DFT results

formula, symmetry, method, remark, excess enthalpy over a mechanical mixture of P21/c SrRuPb2O6 and P21/c CaRuPb2O6 [meV per atom]
SrCaRu2Pb4O12, P-1, AM05, doubtful: it includes the strain energy of another functional's geometry, 6.932